DFT results

compound; space group; case; theory; remark; result
IrO4Rb4; C2/m, #12; -; HSEsol; -; calculated band gap 1.54 eV
C7H5Br2NO2; P-1, #2; P = 3 GPa; PBEsol+D3; -; calculated band gap 2.52 eV
Au2Cu4Pt; Cmmm, #65; -; LDA; -; near-Fermi-level density of states (DOS, window half-width ≈ 0.2 eV) 0.321 states/eV per atom
C28H16N2; C2/c, #15; +2.4% [010]/[001] shear strain; LDA; doubtful; hole effective mass (harmonic mean over directions) 5.406 m0
LiNaS4V2; P-3m1, #164; -; HSE06; -; compression modulus 87 GPa
Co5Fe2; Immm, #71; -; PBEsol; -; cell volume per atom 10.6 A^3/atom
SnGeBi4Te8; Cm; +3% uniaxial strain along [010]; vdW-DF-C09; -; cell volume per atom 32.9 A^3/atom
CdSe; Fm-3m, #225; -; OFR2; -; "near-Fermi-level density of states (DOS, window half-width ≈ 0.2 eV) 0.269 states/eV per atom; average electron speed at the Fermi level 3.587 10⁵ m/s"
Ni7W; Fm-3m, #225; [111] axis strained uniaxially by +2.4%; PBEsol; doubtful; net magnetization 0.07 μ_B/atom
AgMnS2; P63/mmc; -; MACE-MPA-0 (machine-learned potential); -; "Voigt–Reuss–Hill shear modulus 21.70 GPa; isotropic Young's modulus in the Voigt–Reuss–Hill (VRH) scheme 55.53 GPa; elastic modulus C11 58.78 GPa; elastic modulus C12 10.40 GPa; elastic modulus C13 35.25 GPa; elastic modulus C33 163.9 GPa"
N4Pb2TiZr; P4mm, #99; fixed Ba2ZrTiN4 cell; HSE06; -; "avg. NN distance rNN 2.152 Å; average Pb-site bond length (first coordination sphere) 3.158 Å"
Nb5Sn2V; P-4m2, #115; +0.8% biaxial strain parallel to (100); PBEsol; doubtful: the cells may differ in a second way, such as a distortion that only some of them made, so their differences needn't come from the stated change; "near-Fermi-level density of states (DOS, window half-width ≈ 0.2 eV) 1.373 states/eV per atom; energy relative to the unstrained structure 0.128 meV atom⁻¹; ⟨σ∥⟩ (tension positive) 1.723 GPa"
TiIr2; Cmcm; -; LDA (VWN); -; near-Fermi-level density of states (DOS, window half-width ≈ 0.2 eV) 1.002 states/eV per atom
bcc Ar; -; -; r2SCAN+D3(BJ); doubtful; hole effective mass (harmonic mean over directions) 2.878 m0
Al7As3N2P2; Cm, #8; fixed Ga7N2P2As3 cell; r²SCAN; -; hole effective mass (harmonic mean over directions) 0.431 m0
Co3Cu2Ti2; R3m, #160; -; SevenNet-l3i5 (machine-learned potential); without LO-TO splitting; highest Γ-point phonon frequency 294 cm⁻¹